When Ba2Si3O6(TeO3)2 (P213) is calculated with HSE06 hybrid DFT, the calculated E_g is 5.27 eV.

As measured, ZnAs2 (P21/c) has a band gap of 0.92 eV. When ZnAs2 (P21/c) is calculated with HSE06 hybrid DFT, the calculated E_g is 0.91 eV.

We ran r2SCAN+rVV10 on PrSiS3 (P21/c) (remark: 4f levels left out) and found that its calculated E_g is 2.44 eV.

When BeAl2SiAs4 (I-4) is calculated with DD-RSH-CAM with spin-orbit coupling, the calculated E_g is 1.79 eV.

When FeAlN2 (P-4m2) is calculated with HSE06 hybrid DFT, the calculated E_g is 2.16 eV.

When As5Te4 (P-3m1) is calculated with vdW-DF-cx, the calculated E_g is 0.00 eV.

We ran HSE06 hybrid DFT on ordered In0.5Al0.5F3 (R-3) and found that its calculated E_g is 7.75 eV.

When Be4AlPSe4 (Cmc21) is calculated with HSE06 hybrid DFT, the calculated E_g is 3.66 eV.